α-cristobalite SiO<sub>2</sub>(101) surface with 4.9 single silanol groups per nm², band of the bend of CH bonded to two C and Hf (the 6th highest in wavenumber of 6 such; 6 modes per cell) at the reacting site after the step O-H* + HfCp2Cl2 → O-Hf(C5H5)2Cl* + HCl, lateral cell size 1.6 nm²; rev-vdW-DF2 (remark: not checked against measurements; the product may have lower forms); IR intensity per cell with the field normal to the surface 29 km/mol